Compound, Space group, System, Theory, Remark, Axial hyperfine parameter b of ⁹¹Zr (defined by A∥ = a + 2b) [MHz]
monoclinic ZrO2, P2_1/c, "Co on the Zr site (Co_Zr), charge +2, spin 5/2, about C1 symmetry, nucleus: Zr with 7 O at 2.02 to 2.28 Å, 3.93 Å from the atom with the most spin", r²SCAN on HSE06 geometries, "hardly checked against measurements for such a metal; a lower, rearranged state exists; the ground state is unsure; the isotropic part lacks core polarization; in a test radical the isotropic part was over 25% off the all-electron value", -0.15